amorphous HfO2 with 6.7 F per nm², surface Hf atom (bonded to 4 O and 2 F, and to O of the adsorbate; 3.4 Å below the adsorbate-free surface's top heavy atom) beside reacted MoO2Cl2 (split into ClMoO2 (on Hf and O) and Cl (on Hf)), coverage 0.84 per nm²; r²SCAN ΔSCF on r²SCAN+rVV10 geometries (remark: its lab check passed, but had no case like this; one small patch, and a learned potential made the glass; the surface is metastable, as it has a lower form; its calibration, in a metal, may not carry over; other products may be lower; less sure for a transition metal in a compound); hafnium 4f7/2 ionisation energy referred to the adsorbate-free surface's vacuum level after calibration against a single measured line 22.72 eV
RhH(PF3)4 adsorbed on Si-terminated MnP-type RhSi(011) (axes b < a < c); optB88-vdW//rev-vdW-DF2 (remark: the same calculation in rev-vdW-DF2 missed its lab check on binding energies); harmonic-oscillator adsorption free energy at 10 Pa, 200 °C 0.49 eV; harmonic-oscillator adsorption free energy at 10 Pa, 300 °C 0.77 eV; harmonic-oscillator adsorption free energy at 10 Pa, 400 °C 1.04 eV
oxygen interstitial defect in a-In-Ga-O, In/Ga = 2/1, at a site where it rests at charge 0 as a peroxide ion, with O bonded to Ga at 2.03 Å, In at 2.17 Å, In at 2.58 Å, and O bonded to Ga at 2.13 Å, In at 2.23 Å, Fermi level at the conduction band minimum, against ½O2; HISS (remark: a learned potential made the glass; not checked against measurements, and a related check on crystals missed; one site in one model); defect formation energy E^f[X^q] for q = 0 0.47 eV; defect formation energy E^f[X^q] for q = -2 -1.15 eV
reaction TiF(OH)3(g) + e⁻ → TiF(OH)2⁺(g) + OH(g) + 2e⁻; ωB97M-V//ωB97X-D3(BJ) (remark: not checked against measurements); Eth (thermochemical, 0 K) 12.43 eV
(Gd, Nb) co-doped monoclinic ZrO2 (P21/c) with 3.12% Gd and 3.12% Nb on the cation sites, zero stress, one Zr30GdNbO64 special quasirandom structure (SQS); HSE (remark: not checked against measurements; 4f levels left out); theoretical band gap (counting any defect levels) 4.63 eV
amorphous In-Zn-O with In:Zn = 1:1, O atom (bonded to 1 In and 3 Zn; 3.02 Å from the defect) at interstitial H (charge -1; as H on metal; nearest metals Zn at 1.7 Å, Zn at 1.8 Å, In at 2.2 Å, Zn at 3.3 Å and Zn at 3.3 Å); r²SCAN (remark: not checked against measurements; a learned potential made the glass; usually not the lowest form at this charge; includes a lasting rearrangement of the glass; without the cell's charged background, about 0.2 eV higher per unit of positive charge; with the core hole its sign may differ); O 1s binding energy shift without final-state effects, relative to the O average in the defect-free film 0.19 eV; initial-state O 1s core-level shift (CLS) from the same atom's binding energy in the pristine structure 0.18 eV
two adjacent Se vacancies across the layer in suspended single-layer 1T-HfSe2; rev-vdW-DF2 (remark: a further charge may be stable); most stable charge state for EF at midgap 1 e
hydrogenated amorphous silicon carbonitride (SiCN:H) with 21% H (modelled as Si46N32C26H28), one NH3 molecule; PBE0-D3(BJ) on r²SCAN+rVV10 geometries (remark: not checked against measurements; the glass is a bond-switching model; for the intact gas, which may also react with the glass; in some cells counted from a lower form of the glass); dissolution energy at the most favourable site (referenced to the free gas, negative for binding, 5-cell median) -0.94 eV